DFT results

Compound, Symmetry, System, Functional, Remark, Result
MgMnTi2O6, R3, (10-14) surface, DFT (r2SCAN), -, surface energy 1.07 J/m²
Cu2ZnGeTe4, "I-4, #82", -, r²SCAN+rVV10, -, formation energy -0.21 eV per atom
AgZnAl, "P3m1, #156", -, DFT (r2SCAN), -, bulk modulus 97 GPa
Ag11CuV12F72, "C2/m, #12", -, DFT (r2SCAN), -, formation energy -2.55 eV per atom
InGa2N3, "Cmc2_1, #36", -, r²SCANh, -, magnetic moment 0.00 μB per atom
TiCuSi, Pnma, -, DFT (r2SCAN), -, formation energy -0.57 eV per atom
kesterite Ag2ZnGeS4, "I-4, #82", -, an optimally tuned hybrid (PBE-based), -, tuned share of exact exchange at short range 27.3 %; spread of the Wannier function that it's tuned on 2.21 Å²
ZnSnSb2, "I-42d, #122", face: (0 0 1), "a learned potential, on slabs that it relaxed and DFT didn't", -, "mean surface energy of the equilibrium shape, from slabs that a learned potential relaxed and DFT didn't 0.70 J/m²; share of the equilibrium shape on its main form of face, from slabs that a learned potential relaxed and DFT didn't 35 %; flatness of the equilibrium shape, from slabs that a learned potential relaxed and DFT didn't 1; elongation of the equilibrium shape, from slabs that a learned potential relaxed and DFT didn't 1.06; sphericity of the equilibrium shape, from slabs that a learned potential relaxed and DFT didn't 0.97; share of the equilibrium shape on {001}, from slabs that a learned potential relaxed and DFT didn't 4 %"
K2SiSeS2, C2/m, -, r²SCAN+rVV10, -, density 2.48 g/cm³; energy above competing phases 4 meV/atom; cohesive energy 3.83 eV/atom
CsCeZnTe3, "Cmcm, #63", -, r²SCAN+rVV10, the magnetic order is undecided, largest atomic moment 1.05 μB; magnetisation 0.00 T
Ti3Ga2N, "P4_132, #213", interstitial H atom (H_i), DFT (r2SCAN), -, binding energy of one added H atom 0.03 eV; volume that one added H atom takes up 2.6 Å³; change of the cell's net moment with one H atom added 0.00 μB
InGa2AlO6, "Pna2_1, #33", -, hybrid DFT (HSE06), -, computed least direct gap 4.23 eV